Computed values

Crystal & Space group & System & Method & Change in volume [%] \\
\hline
La2NiSiS6 & P4/mmm & at 10 GPa & PBEsol & -8.016 \\